Computed values

compound  system  functional  remark  result
amorphous Si3N4 with surface densities of 4.3 NH2 and 4.3 NH per nm²  reaction N-H* + MoCl5 → N-MoCl4* + HCl at a full inhibitor layer of HCOOH (bound by HCOOH + NH2* → CHO2* + NH3; 4.3 per nm²), less one molecule per cell,, lateral cell area: 1.16 nm²  optB88-vdW//r2SCAN+rVV10  not checked against measurements; its edge-sharing tetrahedra may be unusually reactive; one patch of a glass that a learned potential made; the slab has a lower form  transition-state energy (relative to the separated reactants) -0.05 eV; activation barrier (from the adsorbed state) 1.29 eV; shift of the transition-state energy by the inhibitor (inhibited less uninhibited surface, each at its best site) 0.97 eV; reaction energy (from the separated reactants to the adsorbed products) -1.35 eV; reaction energy (from the separated reactants to the separated products) -0.90 eV
amorphous SiO2 with 4.1 OH per nm²  reaction O-H* + MoOCl4 → O-MoOCl3* + HCl at a full inhibitor layer of bis(dimethylamino)dimethylsilane (bound by SiMe2(NMe2)2 + H* → SiC4H12N* + C2H7N; 2.1 per nm²), 1.45 nm² cell  r2SCAN+rVV10  not checked against measurements; one patch of a glass that a learned potential made; the slab has a lower form  transition-state energy (relative to the separated reactants) 0.28 eV; shift of the transition-state energy by the inhibitor (inhibited less uninhibited surface, each at its best site) 0.72 eV; reaction energy (from the separated reactants to the adsorbed products) 0.15 eV; reaction energy (from the separated reactants to the separated products) 0.07 eV